| Formula | Symmetry | Theory | Remark | Longitudinal speed of sound in a polycrystal [km/s] | Transverse speed of sound in a polycrystal [km/s] | Elastic Debye temperature [K] |
|---|---|---|---|---|---|---|
| B2 ScCu | Pm-3m | PET-OMAD-S (machine-learned potential) | - | 5.152 | 2.734 | 357.1 |
| Na2TlBiI3Br3 | P1 | GGA-PBEsol | - | 2.004 | 0.923 | 92.87 |
| TaNb₂W₂Ru | Cmmm | GGA-PBEsol | - | 5.089 | 2.468 | 326.9 |
| TaTiHfNb₃Si₄ | Pm | GGA-PBEsol | - | 6.570 | 3.901 | 513.6 |
| Sc3AlO | Pm-3m | PET-OMAD-S (machine-learned potential) | - | 7.207 | 4.330 | 562.0 |
| MoWFe₆Si₄ | I4/mmm | GGA-PBEsol | - | 7.289 | 4.080 | 608.1 |
| BaSrW₂O₈ | I-4 | GGA-PBEsol | - | 4.018 | 2.099 | 280.8 |
| In₄Si₃GeO₁₄ | P1 | GGA-PBEsol | doubtful: the cell isn't fully relaxed | 6.469 | 3.347 | 485.2 |
| W₂VMo₃Cr₂ | I4mm | GGA-PBEsol | - | 6.058 | 3.168 | 436.5 |
| MgRuAl | Pmmm | HISS | - | 6.265 | 3.511 | 443.0 |
| TiTaW2 | F-43m | EAM (force field) | - | 4.729 | 2.521 | 327.3 |
| K4H2SeSI2 | Pm | GGA-PBEsol | - | 2.706 | 1.421 | 150.3 |
| Co₂RhNi₃Zn₆ | Immm | GGA-PBEsol | - | 5.494 | 2.819 | 414.2 |
| BaSrPb | F-43m | GGA-PBEsol | - | 2.645 | 1.440 | 133.7 |
| NbPtGa | F-43m | PET-OMat-S (machine-learned potential) | - | 4.688 | 2.334 | 293.7 |
| V₂CuPd₅ | I4/mmm | GGA-PBEsol | - | 5.347 | 2.663 | 371.4 |